DFT results

PET-OMat-S (machine-learned potential) gives monoclinic Co₅Te₈ (space group C2/m) a lowest zone-center optical phonon frequency (negative if imaginary) of 66.62 cm-1.
r2SCAN gives hexagonal IrMnP (space group P6̄2m) a bulk modulus of 167 GPa.
GAM predicts that orthorhombic HgInCsSe₂ (space group Cmme) has a calculated bandgap energy of 0.00 eV.
optPBE-vdW gives orthorhombic TiWHf₂O₈ (space group C222) a mean density of states in a window of roughly ±0.4 eV centred on EF of 0.457 states/eV per atom, an electron spin polarization in an energy window around EF of 53.44 % and a maximum local spin moment of 0.992 Bohr magnetons.
r2SCAN gives Hf4Zr2FeAs2 (space group Amm2) a ΔEf of -0.62 eV/atom.
PBEsol predicts that cubic Bi₂Ca₆O (space group Fm3̄m) has a lowest zone-center optical phonon frequency (negative if imaginary) of 52.49 cm-1.
r2SCAN gives Ni2CuSn (space group Fm-3m) (+3% shear strain between [110] and [001]) an average nearest-neighbor distance of 2.520 Å, a shortest Ni–neighbor distance in the first coordination shell of 2.514 Å and a largest Ni–ligand distance in the first coordination shell of 2.612 Å.
LDA gives cubic AlFe₂V (space group Fm3̄m) (-1% biaxial strain parallel to (001)) a lowest zone-center optical phonon frequency (negative if imaginary) of 244.0 cm-1.